First-principles data

Q: What does MACE-MPA-0+D3(BJ) (machine-learned potential) give for CdZnTe₂ [#8] (-3% biaxial strain in the (001) plane)?
A: The mean atomic volume is 30.8 Å³ per atom.